Simulation summary

At the r²SCAN level, La₂Y₃Si₄ in No. 14 shows a ħω_p of 1.67 eV, a Fermi velocity vF (rms) of 2.05 ×10⁵ m/s, a λ × ρ0 of 38.4 ×10⁻¹⁶ Ω m², a lowest plasma frequency ωp of 1.47 eV, a maximum Drude plasma frequency of 1.79 eV and a resistivity scaling figure of merit ρλ for the best axis of 34.1 ×10⁻¹⁶ Ω m².